DFT results

1. BLiSe2 (No. 156): DFT (PBE) theoretical band-gap energy 0.00 eV